Calculated properties

With PET-MAD-S 1.6 (machine-learned potential), we obtain for CaLaCuSSe2 (Cmcm) a ΔHf of -1.81 eV atom⁻¹.